Computed values

With r2SCAN+rVV10, we obtain for graphite (C) (P63/mmc) a states at the Fermi level per eV per atom of its element (C 2p) of 0.004.